Calculated properties

a search for hops corrected in HSE06 (with a learned potential, which alone relaxed some or all structures) predicts that tetragonal MgAl2SnN4 (P-421c) (ion: Cu, by: interstitial, directions: 1) has a migration barrier for interstitial Cu along the easiest path, by HSE06 of 2.30 eV.
r2SCAN+rVV10 predicts that NiPdBe (P4/nmm) has a formation energy of -0.34 eV per atom.
r2SCAN+rVV10 gives tetragonal MgIn2SnSb4 (I-42m) a magnetic moment of 0.00 μB per atom.
r2SCAN+rVV10 predicts that hexagonal TaSe2 (P-62c) has a barrier to sliding of 0.25 meV/Å² and a barrier to sliding, at the harder gap if there are two of 0.25 meV/Å².
r2SCAN meta-GGA gives hexagonal NaTaS2 (P-6m2) a formation energy of -1.36 eV per atom.
B3LYP predicts that Cu16Al16GeTe15S16 (P1) has a calculated band gap with spin-orbit coupling of 1.51 eV, a density of 4.30 g/cm³ and an energy above competing phases of 67 meV/atom.
r2SCAN meta-GGA gives tetragonal Ba2YPd3 (P-4m2) a formation energy of -0.61 eV per atom.
HSE06 hybrid DFT predicts that hexagonal Rb3RhIrI9 (P-6m2) has a calculated least direct gap of 1.87 eV and a calculated band gap with spin-orbit coupling of 1.62 eV.
HSE06 hybrid DFT predicts that monoclinic Rb4Cd2WO2F10 (Pm) has a calculated band gap of 4.73 eV.
HSE06+D3 predicts that triclinic ordered Sb2Se0.75S2.25 (P-1) has a magnetic moment of 0.00 μB per atom.
r2SCAN meta-GGA gives BaSc2Se4 (Cmcm) a calculated band gap of 0.94 eV.
r2SCAN+rVV10 gives orthorhombic CsZr8Si8Sb4Te4 (Cmmm) a bulk modulus of 57 GPa.